intermetallic V2Au [#12] (+1% biaxial strain parallel to (100)) was studied in mBEEF, where its density of states N(E) averaged over approximately EF ± 0.2 eV equals 0.990 states/eV per atom.
Within MS1, C6H12N3OP [#160] (remark: doubtful: it includes the strain energy of another functional's geometry) is found to have a heat of formation of -0.23 eV per atom.
Within LDA, HfNb2P [Cmcm] (at 15 GPa) is found to have a density of states N(E) averaged over approximately EF ± 0.2 eV of 0.479 states/eV per atom.
dialuminum tritelluride [#15] was studied in PET-OMat-S (machine-learned potential), where its volume per atom equals 28.1 Å^3/atom.
Ge2ZnO2Cl2 [#12] was studied in r²SCAN+rVV10, where its harmonic average of the effective mass of holes over crystal directions equals 1.734 m₀.
lithium lead chromium oxide (Li2PbCrO4) [#121] was studied in SCAN (remark: doubtful: it includes the strain energy of another functional's geometry), where its heat of formation equals -1.98 eV per atom.
Within PET-OMAD-S (machine-learned potential), intermetallic LuCdSn2 [#129] is found to have a heat of formation of -0.44 eV per atom.
La3Ru2Si3 [C2/m] (on the lattice of La3Ru2Ge3) was studied in r2SCAN, where its theoretical E_gap equals 0.00 eV.
Within PBEsol, intermetallic Y4CoPtPd [#10] is found to have a heat of formation of -0.62 eV per atom.
Within GFN1-xTB (tight binding), 4H-metallic silver (uniaxial [11-20] strain of +2%) is found to have an elastic strain energy of 1.895 meV atom⁻¹ and a stress along the uniaxial loading direction (positive for tension) of 1.249 GPa.
A sheet of SnHgSe2 was studied in LDA (remark: doubtful), where its E_vac − E_VBM equals 5.04 eV.
TiAg3 [Fm-3m] was studied in PBEsol+DMFT, where its largest persistent d-electron local moment in the paramagnet equals 0.563 Bohr magnetons, its largest equal-time local magnetic moment of any d shell equals 1.808 Bohr magnetons and its quasiparticle mass renormalisation equals 1.408.
lead tin zinc sulfide (Pb3Sn2ZnS6) [#12] was studied in PBEsol0, where its theoretical E_gap equals 1.15 eV.
Within r2SCAN, silver manganese titanium sulfide (AgMnTiS4) [#74] (+1.5% biaxial strain parallel to (001)) is found to have a unit-cell parameter a of 7.178 Å, a unit-cell parameter b of 7.295 Å, a unit-cell edge length c of 10.52 Å, a crystal density of 4.087 g/cc, an average distance from each atom to its closest neighbor of 2.430 Å and a minimum distance from Mn to its nearest neighbors of 2.417 Å.
Within vdW-DF-cx, Hf4Ni3Zn [P4/mmm] is found to have a density of states N(E) averaged over approximately EF ± 0.2 eV of 0.761 states/eV per atom.
SnSTe [#39] was studied in r²SCAN+rVV10, where its volume per atom equals 27.9 Å^3/atom.
Within PBEsol, Li2HgSnS2Te2 [#42] (remark: doubtful: it relaxed to a cell whose proportions differ from the given one's by over 8%) is found to have a volume per atom of 26.7 Å^3/atom.
VSn3S3Se5 [Pm] was studied in r²SCAN+rVV10, where its volume per atom equals 24.2 Å^3/atom.
intermetallic PtNi2CuTi4 [#99] (in the PtNi2CuAl4 lattice) was studied in HSE06, where its theoretical E_gap equals 0.00 eV.
Within PBEsol+SOC, AlB2-type uranium disilicide (+2% biaxial strain parallel to (10-10)) is found to have a net magnetization of 0.36 μB/atom.
scandium nickel gallium oxide (Sc2NiGaO6) [#146] was studied in optB88-vdW, where its net magnetization equals 0.10 μB/atom.
Within SG4, ordered Ta0.25Nb0.75B [#221] (uniaxial [110] strain of -0.8%) is found to have a density of states N(E) averaged over approximately EF ± 0.2 eV of 0.213 states/eV per atom, an elastic strain energy of 0.932 meV atom⁻¹ and a stress along the uniaxial loading direction (positive for tension) of -2.991 GPa.
Within r2SCAN, MgTaRuAu [F-43m] is found to have a heat of formation of -0.16 eV per atom.
Within MACE-MPA-0 (machine-learned potential), Zn3FeS4 [I-42m] is found to have a volume per atom of 20.0 Å^3/atom.